DFT results

compound  symmetry  method  (ρλ)_max (worst transport axis) [×10⁻¹⁶ Ω m²]
ZrZn8  I4/mmm  r²SCAN  14.5